Within r2SCAN meta-GGA, the point defect H_O in γ-magnesium orthogermanate (1 in 32) is found to have a net spin moment of the cell of 1 μB and a largest spin moment on one atom of 0.166 μB.
The neutral point defect V_N in Mn2FeC6N6 (P-31m) (30-atom cell) was studied in HSE06 hybrid DFT (remark: doubtful), where its calculated widest gap near the Fermi level equals 2.857 eV, its calculated gap between filled and empty levels equals 2.857 eV, its net spin moment of the cell equals 3 μB and its largest spin moment on one atom equals 4.530 μB.
HfZr2S2Se4 (Cm) was studied in r2SCAN+D3(BJ), where its mean distance from Se to its 3 nearest neighbours equals 2.682 Å.
Within r2SCAN meta-GGA, the point defect Ni_Pd in HfPdSi (Pnma) (25% Ni) is found to have a lattice constant a of 6.537 Å, a lattice constant b of 3.838 Å, a lattice constant c of 7.479 Å, a mean distance from the doped site to its 12 nearest neighbours of 2.762 Å and a change in volume per atom of -2.410 %.
The point defect Pd_Ca in davemaoite (calcium metasilicate) (Pm-3m) (12.5% Pd) was studied in MS-B86bl, where its net spin moment of the cell equals 2 μB and its largest spin moment on one atom equals 1.329 μB.
Within WC, Ge substituting for Al in BiAlB2O6 (C2) (1 in 4) is found to have a net spin moment of the cell of 1 μB and a largest spin moment on one atom of 0.556 μB.
Within HISS+SOC, the (100) facet of BaBiS2F (P4/nmm) (8.4 Å film) is found to have an electron affinity of 4.03 eV.
The (001) facet of Pt2Cu5 (C2/c) (6.8 Å film) was studied in r2SCAN meta-GGA, where its work function equals 4.73 eV.
Fe3CoSn4 (Im-3m) was studied in r2SCAN meta-GGA (remark: not the ground state; doubtful: it includes the strain energy of another functional's geometry), where its energy of formation equals 0.50 eV/atom.
The (001) surface of NiAu (P4/nmm) (20.8 Å film) was studied in r2SCAN+rVV10 (remark: doubtful), where its surface energy equals 1.32 J/m2.
Sn2SiGe3Se12 (P1) was studied in HSE06 hybrid DFT, where its energy of mixing from SnGe2Se6 and SnSi2Se6 in the C2/c structure equals -0.347 meV/atom.
The (101) facet of Y3RuAu2 (P4/mmm) (9.9 Å film) was studied in DFT (PBEsol), where its density of states within about 0.2 eV of the Fermi level equals 0.743 states/eV per atom.